Computed values

Crystal  System  Functional  Remark  Infrared intensity (per cell, field normal to the surface) [km/mol]
amorphous SiO<sub>2</sub> with 4.1 OH/nm²  band of the O-H stretch of hydrogen-bonded OH bonded to Si (one mode per cell) at the reacting site before the step O-H* + O-Ru(C5H5)* → (O)2Ru* + CpH (earlier: RuCp2 binds at O-H and loses Cp as CpH), 1.5 nm² supercell  rev-vdW-DF2  not checked against measurements; one small patch, and a learned potential made the glass  10